First-principles data

When orthorhombic ZnAl2As2Te (space group Cmc21) is calculated with derived from a search for surface states (r²SCAN), the share of the crystal's semilocal gap that the face keeps is 95 %. We ran r²SCAN on interstitial H in FeCo2Rh9 (space group P-3m1) and found that its binding energy of one added H atom is -0.13 eV, its volume that one added H atom takes up is 2.6 Å³, its change of the cell's net moment with one H atom added is -0.46 μB and its net moment lost on adding one H atom is 0.46 μB.